Simulation summary

formula & symmetry & system & method & remark & net spin moment [Bohr magnetons per atom] \\
\hline
GdCoPb5 & P4/mmm & - & PBEsol+U+SOC & - & 1.12 \\
Ni3PtAg5 & Imm2 & spins ferromagnetic & r²SCAN & - & 0.22 \\
MnFe5CoGe & Cm & - & HSE06 & - & 2.36 \\
TaFe$_4$Cd & No. 216 & - & PBEsol & - & 0.99 \\
MnCu$_2$TeO$_6$ & No. 146 & +1.5% equibiaxial strain in (0001), other strain components zero & PBEsol & doubtful & 0.11 \\
VTe$_2$ (vanadium ditelluride) & No. 186 & - & vdW-DF2 & doubtful & 0.38 \\
NpCuPO & No. 129 & +1.6% uniaxial strain parallel to [001] & HSE06 & - & 0.75 \\
ZrTiV$_2$Pd$_{12}$ & No. 139 & - & PBEsol+SOC & - & 0.17 \\
VRuFePt & No. 47 & - & PBEsol+SOC & doubtful & 0.45 \\
Fe3CoNi8 & C2/m & - & LDA & - & 1.20 \\
Sr$_2$CrTaO$_6$ & No. 127 & AFM, alternating (100) planes & B1WC & - & 0.00 \\
MnNi$_3$Al$_2$ & No. 123 & - & PBEsol+SOC & - & 0.70 \\
MnFe$_3$Pd$_3$Ni & No. 25 & +2.4% equibiaxial strain in (001), other strain components zero & r²SCAN & - & 1.89 \\
BiCrCl$_6$ & No. 5 & UUD spin structure & r2SCAN+rVV10 & - & 0.12 \\
Fe5Si & P-62m & - & vdW-DF-C09 & - & 0.71 \\
Co$_3$Al$_4$ & No. 139 & +1.5% equibiaxial strain in (001), other strain components zero & HSE06 & - & 0.52 \\
FeSn & C2/m & spins alternating (010) planes & r²SCAN & - & 0.00 \\
CoBiO$_3$ & No. 221 & - & LDA & - & 0.32 \\
Ti$_2$Mn$_2$Ir$_2$GaSi & No. 21 & parallel spin alignment & SOGGA11 & - & 0.09 \\
W$_2$VS$_5$Te & No. 156 & - & SCAN+rVV10 & - & 0.10 \\
Pb3ZrTiRuO9 & Amm2 & -1.2% biaxial strain in the (100) plane & r²SCAN & - & 0.13 \\
Fe$_8$Si & No. 139 & in the ferromagnetic phase & OFR2 & - & 0.96 \\
LaCoSiP & No. 129 & cell parameters taken from LaIrSiP & r²SCAN & - & 0.13 \\
TiNbO$_4$ & No. 119 & - & SCAN & - & 0.12 \\